r2SCAN predicts that oxygen vacancy near the a-SiO2/a-InGaZnO4 interface (model 2) (0.5 Å into the amorphous InGaZnO4 from interface 1, at a site bonded to 1 In + 1 Si + 1 Zn) (remark: one site in one model; one charge is only metastable; the glass itself may hold the carrier; includes a wider rearrangement of the stack; not converged with the cell's size; the same calculation in HSE06 missed its lab check) has a transition level above valence band of amorphous InGaZnO4 (+1/0) of 1.67 eV.